Computed values

EuFe2As2 (I4/mmm); r²SCAN; crystal density 7.19 g/cm3; E_hull (compound itself excluded from the hull) -55 meV atom⁻¹; E_coh per atom 4.10 eV per atom; DOS(E_F) 0.23 per eV per atom
anti-bixbyite magnesium phosphide; r²SCAN; E_form -0.82 eV per atom; vs measured: formation enthalpy -464.6 kJ/mol (298 K, relative to white phosphorus)
GaIr2CeSi (No. 129); PBE; E_form -0.92 eV per atom
Al2PdS4 (No. 136); r²SCAN+rVV10; calculated band gap 2.00 eV
ScLiCs2Cl6 (No. 225); r²SCAN+rVV10; E_form -2.47 eV per atom
double perovskite OsNiSr2O6 (No. 87); r²SCAN; crystal density 7.16 g/cm3; E_hull (compound itself excluded from the hull) -22 meV atom⁻¹; E_coh per atom 5.42 eV per atom; DOS(E_F) 0.46 per eV per atom
TiZrAs (No. 62); r²SCAN; crystal density 6.68 g/cm3; E_hull (compound itself excluded from the hull) -81 meV atom⁻¹; E_coh per atom 5.51 eV per atom; DOS(E_F) 0.59 per eV per atom
CdBaTe2 (No. 122); r²SCAN+rVV10; magnetic moment per atom 0.00 μ_B/atom